Computed values

amorphous Ta2O5 with 4.7 OH per nm², pyridine adsorbed, 1.27 nm² cell
functional: transition-state theory on ωB97M-V//r²SCAN+rVV10
remark: not checked against measurements; one patch of a glass that a learned potential made; the slab has a lower form
Arrhenius E_des for intact molecular desorption at 250 °C: 1.38 eV
log10 k_des (k_des in s⁻¹) for desorption of the intact molecule at 150 °C: 0.5
log10 k_des (k_des in s⁻¹) for desorption of the intact molecule at 250 °C: 3.7
log10 k_des (k_des in s⁻¹) for desorption of the intact molecule at 350 °C: 5.8
log10 k_des (k_des in s⁻¹) for desorption of the intact molecule at 450 °C: 7.3

an O vacancy in amorphous In-Ga oxide (In:Ga = 1:2), 180-atom sample no. 6, Fermi level at the conduction band minimum, against ½O2
functional: HSE06
remark: a learned potential made the glass; not checked against measurements
formation energy at the most stable site in charge state +2: 2.56 eV
formation energy at the most stable site in charge state 0: 2.61 eV